First-principles data

| Crystal | Space group | Case | Functional | Remark | Result |
|---|---|---|---|---|---|
| CuAu-ordered InGaSb2 | P-4m2 | +1% biaxial strain in the (001) plane, other dimensions held | PBE+D3(BJ) | - | elastic strain energy 1.841 meV atom⁻¹; mean in-plane stress (negative in compression) 0.959 GPa |
| ordered Mg0.375Zn0.625O | No. 8 | -0.75% (100) biaxial strain | rigid-ion Morse (force field) | - | elastic strain energy 0.721 meV atom⁻¹; mean in-plane stress (negative in compression) -1.306 GPa |
| ScInGaAlO6 | R3 | +1.5% biaxial strain in the (0001) plane | DFT-PBE | - | elastic strain energy 5.693 meV atom⁻¹; mean in-plane stress (negative in compression) 5.832 GPa |
| Re3Co5 | No. 25 | +2.4% (010) biaxial strain, out-of-plane dimension fixed | PET-OMat-S (machine-learned potential) | - | elastic strain energy 23.70 meV atom⁻¹; mean in-plane stress (negative in compression) 11.96 GPa |
| MgZnF4 | P-421m | +1% biaxial strain in the (001) plane | DFT-PBE | - | elastic strain energy 0.720 meV atom⁻¹; mean in-plane stress (negative in compression) 1.429 GPa |
| LaAlTa2S8 | No. 8 | -2% (001) biaxial strain | PET-OMat-S (machine-learned potential) | - | elastic strain energy 5.980 meV atom⁻¹; mean in-plane stress (negative in compression) -1.984 GPa |
| ScGa2AlO6 | No. 146 | +3% (0001) biaxial strain, out-of-plane dimension fixed | MACE-MPA-0 (machine-learned potential) | - | elastic strain energy 26.30 meV atom⁻¹; mean in-plane stress (negative in compression) 13.00 GPa |
| Ta2WN3 | P-6 | -1.5% uniaxial strain along [0001] | PET-OMAD-S (machine-learned potential) | - | elastic strain energy 4.429 meV atom⁻¹; longitudinal stress in uniaxial tension (+) or compression (−) -8.500 GPa |
| KSn2AsBr2 | P-6m2 | +2.4% shear strain between [0001] and [11-20] | PET-MAD-S 1.6 (machine-learned potential) | - | elastic strain energy 1.136 meV atom⁻¹; shear stress σs 0.492 GPa |
| AuCu3Ge4 | No. 10 | -1.5% uniaxial strain parallel to [100] | PET-OMat-S (machine-learned potential) | - | elastic strain energy 1.483 meV atom⁻¹; longitudinal stress in uniaxial tension (+) or compression (−) -1.912 GPa |
| LaFe3Si2 | No. 191 | +2.4% (0001) biaxial strain | DFT-PBE | doubtful | elastic strain energy 10.90 meV atom⁻¹ |
| Ni4Al2BiSb | No. 6 | -1% uniaxial strain parallel to [001] | PET-OMat-S (machine-learned potential) | - | elastic strain energy 0.435 meV atom⁻¹; longitudinal stress in uniaxial tension (+) or compression (−) -0.907 GPa |